Computed values

DFT-HSE06 predicts that the complex formed by nitrogen on the oxygen site and silicon on the aluminum site (N_{O}–Si_{Al}) in θ-alumina (space group C2/m) (in its lowest form at each charge) (remark: the pair may not be bound; the supercell may bias an open shell's anisotropy; not checked against measurements) has an ε(+2/+1) − E_VBM at ΔV/V = -1.5% (hydrostatic) of 0.457 eV, an ε(+2/+1) − E_VBM at ΔV/V = +1.5% (hydrostatic) of 0.539 eV, a CTL (+2/+1) referenced to the valence band edge, -2% in-plane biaxial strain on (001) of 0.164 eV, a CTL (+2/+1) referenced to the valence band edge, +2% in-plane biaxial strain on (001) of 0.809 eV, a (+2/+1) charge transition level above the VBM at -1% strain under uniaxial stress along [100] of 0.393 eV and a (+2/+1) charge transition level above the VBM at +1% strain under uniaxial stress along [100] of 0.601 eV.